DFT (PBEsol) gives manganese germanium nitride in P63/mmc an aggregate shear-wave velocity V_S of 4.082 km s⁻¹ and a Debye temperature from elastic wave velocities of 618.6 K.
PET-OMAD-S (machine-learned potential) gives MgBeSn2As4 in I-4 a bulk modulus B of 55 GPa.
DFT (r2SCAN) predicts that HfPtCu2 in P4/mmm has a V/N of 15.0 A^3/atom.
DFT (PBEsol) gives L12 Mn3Ge in Pm-3m (remark: without LO-TO splitting) a highest Γ-point phonon frequency of 306 cm⁻¹.
TASK predicts that RbCrF6 in R-3 has a maximum local spin moment of 1.189 Bohr magnetons.
DFT (PBEsol) predicts that Fr2CdH4 in I4/mmm (+3.6% shear strain between [001] and [110]) (remark: doubtful: two programs disagree under PBEsol) has a lowest optical-branch frequency at the BZ center (negative for an imaginary mode) of -59.13 cm⁻¹.
DFT (r2SCAN) gives Mg2Ge2PBiAs2 in C2 a CBM effective mass of 0.09 m₀.
HISS gives Li4Hf2ZnIn5 in I4/mmm a V/N of 18.7 A^3/atom.
DFT (PBEsol) gives AcLaTl2Se4 in P2/m a Debye temperature from elastic wave velocities of 175.1 K.
DFT (PBEsol) predicts that ScPtPd2 in P4/mmm has an E_f of -0.93 eV atom⁻¹.
r2SCAN+D3(BJ) predicts that LuTaSe4 in P2/c (remark: without LO-TO splitting) has a highest Γ-point phonon frequency of 272 cm⁻¹.
PET-MAD-S 1.6 (machine-learned potential) gives LaAlBr6 in Fm-3m an E_f of -1.71 eV atom⁻¹.